{"compound": "AlRe", "space_group": "P4/nmm, no. 129", "method": "DFT (r2SCAN)", "mean atomic volume [A^3/atom]": 14}
{"compound": "Bi4RhNi", "space_group": "Cm, no. 8", "method": "r2SCAN+rVV10", "mean atomic volume [A^3/atom]": 24}